DFT results

LAK on r2SCAN geometries run on amorphous InGaZnO4 (cooled at 3 K/ps), Zn atom (bonded to 5 O at 1.92 to 2.38 Å), defect-free, quenched sample 3 (remark: such values missed their lab check; a learned potential made the glass) finished: zinc-67 quadrupolar coupling C_Q = -22.3 MHz
DFT-r2SCAN run on F-adsorbed bcc Mo(110), 1 F atom per simulation cell, 112 Å² surface supercell (remark: not checked against measurements) finished: k∥-conserving fraction of electron reflection = 0.83, interband reflection probability of electrons = 0.16
r2SCAN with spin–orbit coupling run on tetragonal LaNi₂Sn₂ (space group I4/mmm, no. 139), geometry optimized at the r²SCAN level finished: ρλ along the a axis at constant λ = 13.5 ×10⁻¹⁶ Ω m², product of bulk resistivity and electron mean free path for current along c, with constant mean free path = 10.7 ×10⁻¹⁶ Ω m², resistivity-mean free path product ρλ in the constant-λ approximation (from the orientationally averaged conductivity) = 12.4 ×10⁻¹⁶ Ω m²
DFT-HSE06 run on unsaturated bond on a Ge atom bonded to three other Ge atoms, close to the interface of Al₂O₃ on Ge(001), 0.6 Å into the Ge from interface 2, the lower (001) face of Ge against Al2O3, total charge 0, reaction: Ge• + H2O → Ge-OH + H (remark: one path at one site in one model; the bonds that change differ from those named; the released atom ends up bonded, not free; not checked against measurements) finished: activation energy of the forward reaction = 0.03 eV
PBE0-D3(BJ)//ωB97X-D3(BJ) run on gas-phase addition reaction of MoOCl₃ with SiH₄ giving MoH(SiH₃O)Cl₃ (remark: not checked against measurements) finished: enthalpy of activation at 298 K (doublet pathway, from separated reactants) = 58.1 kJ mol⁻¹
LAK with a full core hole on r2SCAN geometries run on amorphous oxide with a metal composition of In:Ga:Zn = 2:1:1, O atom (neighbours Zn at 1.89 Å (which has 4 O), Zn at 1.96 Å (4 O), In at 2.09 Å (5 O), Zn at 2.19 Å (5 O); 2.5 Å from the defect) at an O vacancy (charge +2; the missing O was bonded to 3 In and 1 Zn; nearest metals In at 2.1 Å, In at 2.4 Å, Zn at 2.5 Å, In at 2.8 Å and Zn at 3.1 Å), broadened by 1 eV, energy scale aligned to the experimental peak of ZnO (remark: such values missed their lab check; a learned potential made the glass; includes a lasting rearrangement of the glass) finished: O K-edge XAS peak position (5th of 5 peaks) = 547.1 eV
ωB97X-D3(BJ) run on gas-phase oxidative addition MoCp(CO)(NO) + CH4 → MoH(CH3)Cp(CO)(NO) finished: separation in the product of the carbon and hydrogen atoms whose bond was cleaved = 3.62 Å, Mayer bond order (MBO) of the cleaved C–H bond in the product = 0.00, d(Mo–C) of the new bond in the product = 2.22 Å, Mayer bond index for the Mo-C bond formed in the product = 1.04, d(Mo–H) of the new bond in the product = 1.69 Å, Mayer bond index for the Mo-H bond formed in the product = 0.76
ωB97M-V//r2SCAN+rVV10 run on OH-terminated amorphous SiO₂ (4.1 OH nm⁻²), reaction [CHO2]* + Ru(EtCp)2 → EtCp* + [CHO2]Ru(EtCp) (Ru(EtCp)2 = bis(ethylcyclopentadienyl)ruthenium) at a full inhibitor layer of HCOOH (bound by HCOOH + OH* → CHO2* + H2O; 4.1 per nm²), cell footprint 1.45 nm² (remark: not checked against measurements; from a constrained structure, not a true saddle; one patch of a glass that a learned potential made; the slab has a lower form) finished: ETS − E(separated reactants) = 2.74 eV, activation barrier from the adsorbed state = 3.69 eV
one-shot HSE06 on r2SCAN+rVV10 orbitals and geometries run on a free-standing (010) film of 6 cation layers cut from polar orthorhombic (Pca21) ZrO2, polar axis c, with 1 HCl taken up on each face per 27 Å² cell (remark: not checked against measurements) finished: surface energy σ (mean of both faces, relative to the crystal and free HCl at 0 K) = 0.64 J m-2, energy above the monoclinic bulk (space group P21/c), with HCl referenced to the free molecule at 0 K = 240.3 meV per cation, ΔE_bulk of the parent phase relative to the m-phase (P21/c) = 62.4 meV per cation, average adsorption energy E_ads per HCl molecule, referenced to the clean slab (negative if favourable) = -1.858 eV
ωB97M-V without VV10//ωB97X-D3(BJ) run on gaseous WH3, name: tungsten trihydride finished: dipole moment = 1.66 D
DFT-r2SCAN run on amorphous oxide with a metal composition of In:Ga:Zn = 4:2:3, Ga atom (with a share of the trapped electrons; neighbours O at 1.85, 1.85 and 1.87 Å; nearest metal In at 2.57 Å; 2.69 Å from the defect) at interstitial H (charge -1; as a hydroxyl; nearest metals Zn at 2.4 Å, Zn at 2.6 Å, Ga at 2.7 Å, In at 2.8 Å and In at 2.8 Å) (remark: not checked against measurements; a learned potential made the glass; metals trap two of the electrons, and in HSE06 such forms are almost never as stable as charge +1; without the cell's charged background, about 0.2 eV higher per unit of positive charge; with the core hole its sign may differ) finished: initial-state gallium 1s core-electron binding energy minus its mean value in the film without defects = -0.07 eV, initial-state Ga 1s core-level binding energy shift relative to the same atom in the defect-free structure = -0.29 eV
ωB97M-V//ωB97X-D3(BJ) run on gaseous MoOCl(NMe2)⁺, cation of: chloro(dimethylamido)oxomolybdenum finished: GS spin multiplicity = 2
B2GP-PLYP-D3(BJ)//ωB97X-D3(BJ) run on the gas-phase dissociative electron attachment e⁻ + Nb(NtBu)Br3 → NbBr3 + NtBu⁻ (remark: not checked against measurements; the double hybrid and the other functionals disagree) finished: thermochemical onset at 0 K = 5.95 eV
RPBE//rev-vdW-DF2 run on SiI₂CH₃* → SiICH₃* + I* on the Si-terminated Mo₃Si(110) surface finished: forward activation barrier from the adsorbed reactant = 0.20 eV
r2SCAN with spin–orbit coupling + Boltzmann transport with a constant mean free path run on BaRu4Sb12 (space group Im-3), r2SCAN structure (remark: the same calculation in r2SCAN missed its lab check; the mean Hall coefficient's sign depends on the scattering that is assumed) finished: Hall carrier concentration nH at 295 K (from the magnitude of the mean RH) = 3.16 ×10²² cm⁻³, Hall mobility per nm of mean free path at 295 K = 0.313 cm²/(V s)
r2SCAN+rVV10 run on monolayer NbOCl₂ in the NbOI₂ structure, at +4% strain along the metal-oxygen chain axis with the other axis held, uniform polarization reversal at fixed lattice (remark: not checked against measurements) finished: switching barrier = 185.75 meV per 8-atom cell
PBE0-D3(BJ) on r2SCAN+rVV10 geometries run on hydrogenated amorphous silicon carbon nitride (SiCN:H) with 39 at.% H (model composition Si₃₆N₂₂C₂₈H₅₄), reaction Si-CH3 + H2O → Si-OH + CH4 of one molecule with one Si-CH3 bond, for one 1.86 Å Si–C bond selected for low transition-state energy, attacked Si coordinated by 3 N and 1 C, leaving C by 3 H and 1 Si, at 109°, 112° and 113° to the breaking bond (remark: the glass is a bond-switching model) finished: calculated gamma-point energy gap of the simulation cell before exposure to the molecule = 5.49 eV, calculated Eg(Γ) of the cell in the reactant complex = 5.52 eV, calculated Eg(Γ) at the transition state = 5.48 eV, calculated supercell band gap at Γ in the product state = 5.49 eV
harmonic transition-state theory on optB88-vdW//rev-vdW-DF2 run on loss of one H atom from adsorbed SiHCl to the surface, forming SiCl* and H*, on Si-terminated WSi₂(112) in the tetragonal phase (remark: the same calculation in rev-vdW-DF2 missed its lab check on barriers; the barrier may be too low, as DFT didn't follow the whole path) finished: decadic logarithm of the forward rate coefficient in s⁻¹ at 200 °C = 6.4, decadic logarithm of the forward rate coefficient in s⁻¹ at 300 °C = 7.5, decadic logarithm of the forward rate coefficient in s⁻¹ at 400 °C = 8.3, 300 °C reverse rate constant per site at unit coverages, log10(k/s⁻¹) = 6.3
optB88-vdW//rev-vdW-DF2 run on the reaction Rh(C2H4)2(Cp)* → Rh(C2H4)(Cp)* + C2H4* on Rh(111) precovered with 3.8 NH per nm², 1.57 nm² cell (remark: the same calculation in rev-vdW-DF2 missed its lab check on clean surfaces' barriers; only an estimate, as no saddle converged) finished: forward activation barrier from the adsorbed reactant = 1.07 eV, transition-state destabilization relative to the clean surface, both energies referenced to the gas (positive = less stable) = 0.01 eV
ωB97M-V//ωB97X-D3(BJ) run on gas-phase dissociation n-C3F7OCF=CF2⁻ → CF2OCFCF2⁻ + C2F5, parent molecule: perfluoro(propyl vinyl ether) (remark: not checked against measurements) finished: dissociation energy at 0 K = 2.13 eV
DFT-r2SCAN run on indium interstitial in amorphous hydrogenated silicon, 10 at.% hydrogen, total cell charge +1, mean over cells of the lowest-energy site (remark: this method missed its lab check; a learned potential made the glass) finished: first-neighbour distance of the In atom = 2.71 Å
PBEsol + Boltzmann transport run on fluorite-type PtGa₂ (remark: the same calculation in r2SCAN missed its lab check) finished: phonon-limited electron mean free path at 295 K, calculated as ρλ divided by the phonon-limited resistivity = 7.39 nm, λe (current-weighted, T = 295 K) = 7.89 nm
PBEsol on r2SCAN geometries run on Rh_Ta in a-Ta₅₀Si₂₀N₃₀, averaged over sites (remark: not checked against measurements; a learned potential made the glass) finished: substitution energy relative to bulk Rh and bulk Ta = 0.78 eV
ωB97M-V//ωB97X-D3(BJ) run on gas-phase dissociation TiCl4(PMe3)⁻ → TiCl3(PMe3)⁻ + Cl (remark: not checked against measurements; far from the other functionals) finished: dissociation energy at 0 K = 4.17 eV